{"formula": "CuAu3Ga2Al2Te8", "sg": "P-4, No. 81", "xc": "HSE06 hybrid DFT", "theoretical band gap [eV]": 0.9}
{"formula": "VBO4", "sg": "P21, No. 4", "xc": "r2SCAN meta-GGA", "density [g/cm³]": 2.51, "cohesive energy [eV/atom]": 6.16}
{"formula": "ordered RbBr0.5Cl2.5", "sg": "P21/m, No. 11", "xc": "r2SCAN meta-GGA", "magnetic moment [μB per atom]": 0.0}
{"formula": "siliceous ferrierite (SiO2)", "sg": "Immm", "case": "(001) surface", "xc": "r2SCAN meta-GGA", "surface energy [J/m²]": 0.9, "experimental value": "SiO2 (amorphous, fused silica): mean surface energy 0.3 J/m² (approximate, solid-vapour)"}
{"formula": "Ca4Gd4Ti4Ta3NbO28(0 1 1) slab", "sg": "P2/m, No. 10", "xc": "r2SCAN meta-GGA", "remark": "may be polar", "surface energy [J/m²]": 1.4}
{"formula": "antifluorite Cu2Te", "xc": "r2SCAN+D4", "magnetic moment [μB per atom]": 0.0}
{"formula": "PbAl2P2Te2S8", "sg": "P1, No. 1", "xc": "r2SCAN+rVV10", "formation energy [eV per atom]": -0.5}
{"formula": "LaBiS", "sg": "P4/nmm", "case": "(203) surface", "xc": "r2SCAN meta-GGA", "surface energy [J/m²]": 0.5}
{"formula": "X2-Y2SiO5(2 0 -1) slab", "xc": "r2SCAN meta-GGA", "surface energy [J/m²]": 1.1}
{"formula": "LaTiO2N", "sg": "I212121", "case": "gap: HSE06, wavelength: 589, thickness: 500", "xc": "r2SCAN with independent particles and HSE06's gap, at 589 nm", "refractive index at 589 nm, if that lies below the direct gap": 2.94, "birefringence at 589 nm, if that lies below the direct gap": 0.722}
{"formula": "BeSiSb2", "sg": "I-42d, No. 122", "case": "carriers: holes", "xc": "PBEsol, with HSE06's band energies", "hole mobility from full matrix elements, along the best axis [cm²/(V s)]": 1600, "hole mobility in the basal plane, where the crystal is tetragonal, trigonal or hexagonal [cm²/(V s)]": 1600, "hole mobility along c, where the crystal is tetragonal, trigonal or hexagonal [cm²/(V s)]": 1500, "weighted hole mobility, the mobility times the density-of-states mass to the power 3/2 [cm²/(V s)]": 400, "momentum relaxation time of holes [fs]": 260, "size of the Seebeck coefficient with 10¹⁸ holes per cm³, by that model [μV/K]": 330}
{"formula": "TlBiO2", "sg": "P2/c, No. 13", "xc": "r2SCAN meta-GGA", "formation energy [eV per atom]": -1.1}